hybrid DFT (HSE06) predicts that the C(N)–Ga(Al) pair in 2H-aluminium nitride (lowest formation energy configuration for each q) (remark: not checked against measurements) has a formation energy relative to the unstrained crystal at -1.5% hydrostatic volume strain, charge -1, Fermi energy at the valence band edge of 125 meV, a formation energy relative to the unstrained crystal at +1.5% hydrostatic volume strain, charge -1, Fermi energy at the valence band edge of -124 meV, a change in defect formation energy at -2% biaxial strain in the (001) plane for charge state -1, with the Fermi level at the VBM of 434 meV, a change in defect formation energy at +2% biaxial strain in the (001) plane for charge state -1, with the Fermi level at the VBM of -447 meV, an E_form(ε = -1%) − E_form(ε = 0), uniaxial σ ∥ [100], q = -1, EF = EV, lowest-energy orientation of 82 meV and an E_form(ε = +1%) − E_form(ε = 0), uniaxial σ ∥ [100], q = -1, EF = EV, lowest-energy orientation of -82 meV.